Formula & Case & Method & Remark & Segregation energy from its most stable form, off the lattice sites beside an empty Si site, in bulk NiSi2 (negative if bound) [eV] \\
\hline
C substituting for Si at the coincidence interface of Si-terminated NiSi2(111) with N-terminated TiN(111) & substituting for Si 1.9 Å from the interface plane, one solute atom per 0.88 nm², matched at 7:12 surface cells, rotated by 10.9°, TiN strained by -2.8% and -2.8% & r2SCAN meta-GGA & not checked against measurements; an idealized interface, with no sites tried inside the TiN & -1.37 \\